Computed values

TaTiSi3C5 [Cm] | PBEsol | atomic volume: 11.5 Å³/atom
1T-NbSe2, Re-for-Nb substitution, 1/9 substitution | rVV10 | substitution energy E_sub: 1.48 eV
intermetallic NbMn4In [F-43m], Pb-for-In substitution, 1/4 substitution | HSE12 | electronic density of states near the Fermi level (within about 0.4 eV): 0.246 states/eV per atom | spin polarization near EF: -50.87 % | cell spin magnetic moment: 55.04 Bohr magnetons | maximum local spin moment: 3.793 Bohr magnetons
intermetallic Hf3Zn2 (101) surface [P4/mmm], 6.3 Å thick layer | WC | calculated band gap: 0.00 eV
intermetallic MnFe7 (100) surface [I4/mmm], 7.9 Å thick layer | PBEsol | electronic density of states near the Fermi level (within about 0.2 eV): 1.170 states/eV per atom | spin polarization near EF: 19.33 % | maximum local spin moment: 2.466 Bohr magnetons
FrNa2AsS4 (100) surface [I-42m], 3.6 Å thick layer | HISS | calculated band gap: 3.46 eV
HfTa4C2N2 [C2/m] | PBEsol | electronic density of states near the Fermi level (within about 0.4 eV): 0.392 states/eV per atom | mixing energy relative to HfTa4N4 and HfTa4C4 in the I4/m structure: -1.781 meV per atom
iron silicide Fe5Si [Cmmm] | HSE06 (remark: doubtful: it includes the strain energy of another functional's geometry) | heat of formation: 0.01 eV/atom
intermetallic YAu3Ga2 (001) surface [C2/m], 12.7 Å thick layer | r²SCAN | electronic density of states near the Fermi level (within about 0.2 eV): 0.433 states/eV per atom
Ti2SiAs3 [P-4m2] | r2SCAN+SOC | electronic density of states near the Fermi level (within about 0.4 eV): 0.310 states/eV per atom
L12 Pt3Ag, Lu-for-Ag substitution, 1/8 substitution | PBEsol | lattice constant a: 3.952 Å | average nearest-neighbor distance at the 12-coordinate dopant site: 2.809 Å | change in cell volume per atom: 0.960 %
Zn3CdSn4As6Sb2 [P1] | r²SCAN | average distance between Zn and its 4 nearest neighbours: 2.526 Å
intermetallic Sc2Ag3 (110) surface [I4/mmm], 9.8 Å thick layer | OFR2 | electronic density of states near the Fermi level (within about 0.2 eV): 0.823 states/eV per atom
CaMg4Pd2 [P42/mnm], Al substituting for Mg, 1 in 16 | optB88-vdW | electronic density of states near the Fermi level (within about 0.4 eV): 0.409 states/eV per atom
In6AlSb7 [Imm2], neutral In vacancy (site 3 of 3), 28-atom cell, from the pure elements | PET-OMAD-S (machine-learned potential) | energy of formation: 2.29 eV
M'-GdTaO4, Mo-for-Ta substitution, 25% Mo substitution | PBEsol | lattice constant a: 5.143 Å | b: 5.472 Å | c-axis lattice parameter: 5.320 Å | average nearest-neighbor distance at the 6-coordinate dopant site: 2.005 Å | change in cell volume per atom: -0.340 %
Sc4PdCu2Ga [R-3m], neutral Ga-on-Sc antisite (8-fold site), 32-atom cell | PBEsol | electronic density of states near the Fermi level (within about 0.4 eV): 0.711 states/eV per atom
BaGeP2 (110) surface [I-42d], 10.2 Å thick layer | PBEsol | ionization energy: 4.15 eV
BeZn4S3Te2 (11-20) surface [R3m], 5.9 Å thick layer | r2SCAN+rVV10+SOC (remark: doubtful: it includes the strain energy of another functional's geometry) | surface energy σ: 0.39 J/m^2
Sc2InSe [R-3m], (11-20) surface, 5.4 Å film | mBEEF (remark: doubtful: it includes the strain energy of another functional's geometry) | surface energy σ: 0.98 J/m^2
Rb2NaLaF6 [I4/m] | PBEsol | lattice constant a: 6.348 Å | c-axis lattice parameter: 9.231 Å | density: 3.990 g/cm^3 | mean NN distance: 2.416 Å | shortest interatomic distance d_min: 2.302 Å
barium strontium silicide BaSrSi [Pnma], Y-for-Ba substitution, 1/8 substitution | HSE06 (remark: doubtful: the moment doesn't fit the electron count, so bands are partly filled on this k-mesh) | calculated HOMO-LUMO gap: 0.000 eV | cell spin magnetic moment: 0.750 Bohr magnetons | maximum local spin moment: 0.122 Bohr magnetons
intermetallic Ta3Al, (010) surface slab, ca. 10 Å thick, in the ordered crystal's own setting, outermost Al sites occupied by Si | r²SCAN | electronic density of states near the Fermi level (within about 0.2 eV): 0.742 states/eV per atom
intermetallic BaMg5Ga2 (100) surface [Immm], 11.2 Å thick layer | r²SCAN | mean NN distance: 2.830 Å | slab thickness d between the centres of the outermost atoms: 8.872 Å | shortest interatomic distance d_min: 2.700 Å
3R β-CuCNS [R3m], Te substituting for Cu, 1 in 8 | PBEsol0 (remark: doubtful: differences from other cells or methods may come from unequal k-meshes, smearings or other settings) | maximum local spin moment: 0.239 Bohr magnetons
intermetallic Fe2CoPt3, (010) surface slab, film thickness ca. 11 Å, Miller indices {110} in the underlying tetragonal lattice, Mn substitution at the outermost Fe positions | PBEsol | magnetic moment per atom: 1.57 μB per atom
La3N2S (11-20) surface [P-3m1], 7.6 Å thick layer | optB88-vdW | workfunction: 2.67 eV
lutetium telluride Lu2Te3 [Fddd], (001) surface plane, 12.6 Å thick layer | HSE06 | surface energy σ: 0.36 J/m^2
MoSeTe [P63mc] | vdW-DF3-opt1 | calculated band gap: 0.61 eV
YGeBi (001) surface [Cmcm], 8.3 Å thick layer | r²SCAN | mean NN distance: 2.846 Å | slab thickness d between the centres of the outermost atoms: 6.714 Å | shortest interatomic distance d_min: 2.478 Å
intermetallic Hf2ZrTl6Ga3 [Fmmm] | PET-MAD-S 1.6 (machine-learned potential) | polycrystalline shear modulus in the Voigt-Reuss-Hill approximation: 35.62 GPa | E_VRH: 92.21 GPa | highest Γ-point phonon frequency of the simulation cell: 182.2 cm-1 | mixing energy relative to ZrTl2Ga and HfTl2Ga in the I4/mmm structure: 0.507 meV per atom | VRH Poisson's ratio: 0.294 | aggregate compressional wave velocity VP: 3.184 km s⁻¹
copper tin sulfide Cu2SnS3 [Cmc21], (100) surface plane, 17.0 Å thick layer | r²SCAN | surface energy σ: 0.29 J/m^2